DFT results

Cu2MgMn3O8 in R-3m / PBE / formation enthalpy: -1.60 eV atom⁻¹
Nb3AsP2 in Cm / PET-MAD-S 1.6 (machine-learned potential) / formation enthalpy: -1.00 eV atom⁻¹
PbCaTiZrO6 in F-43m / MACE-MPA-0 (machine-learned potential) / formation enthalpy: -2.86 eV atom⁻¹
CaCd2V2O7 in Cmc21 / PBE+U / formation enthalpy: -2.28 eV atom⁻¹
Sn2SrCaTi4O12 in I4/mmm / SevenNet-0 (machine-learned potential) / formation enthalpy: -2.70 eV atom⁻¹
Ba₂O₆PSb in Fm3̄m, #225 / PBE / formation enthalpy: -2.06 eV atom⁻¹
ordered Mg₀.₂Cd₀.₈O in R3m, #160 / MACE-MPA-0 (machine-learned potential) / formation enthalpy: -1.43 eV atom⁻¹
Ba₂O₆PbTi in Fm3̄m, #225 / PBE (remark: doubtful: it includes the strain energy of another functional's geometry) / formation enthalpy: -2.35 eV atom⁻¹
Co₂F₉K₃Mn in P6₃/mmc, #194 / PBE+U / formation enthalpy: -2.78 eV atom⁻¹
KO₆ScTi₂ in P4/mmm, #123 / PBEsol / formation enthalpy: -2.88 eV atom⁻¹
Ba2Eu2Al5 in P63/mmc / PBE+U / formation enthalpy: -0.25 eV atom⁻¹
O₃P₄Si₃Y₂ in P4̄2₁m, #113 / PBE / formation enthalpy: -1.48 eV atom⁻¹
HfTe₂ in P3̄m1, #164 / MACE-MPA-0 (machine-learned potential) (remark: doubtful: it includes the strain energy of another functional's geometry) / formation enthalpy: -0.83 eV atom⁻¹
V6CoCu in P-6m2 / MACE-MPA-0 (machine-learned potential) / formation enthalpy: 0.11 eV atom⁻¹
FeO₆Pr₂V in P2₁/c, #14 / PBE+U / formation enthalpy: -3.00 eV atom⁻¹
Al₂Ga₃InP₆ in P3m1, #156 / PBE / formation enthalpy: -0.44 eV atom⁻¹